Computed values

At the r²SCAN level, trigonal SrPtSO₆ [P312] shows a calculated Eg of 2.7 eV.

According to r²SCAN, Si2CN4 [Aea2] has a longest N–neighbour distance in the first coordination sphere of 1.728 Å.

At the HSE level, rhombohedral Pb₅S₃Se₂ [R3̄m] (under uniaxial strain of -4.5% in the [0001] direction) shows a calculated Eg of 0.4 eV.

According to TM, hexagonal Ti₂CSb [P6₃/mmc] has a cell volume per atom of 15 Å3/atom.